formula; space group; case; theory; remark; result
ZrO2 (zirconium(IV) oxide); Pca21; polar orthorhombic, shortest axis b and longest a, shear system (110)[001], other five stress components relaxed; r2SCAN meta-GGA; past the peak, where the crystal may have given way; shear-induced dilatation at 8.3% shear strain 1.1 %
SiC (carborundum); F-43m; under (001)[110] shear, all other stress components relaxed; r2SCAN meta-GGA; -; "shear-induced dilatation at 21% shear strain 2.0 %; shear-induced dilatation at 24.5% shear strain 2.8 %; shear-induced dilatation at 28% shear strain 4.6 %; shear-induced dilatation at 28.5% shear strain 4.8 %; shear-induced dilatation at 28.9% shear strain 5.3 %"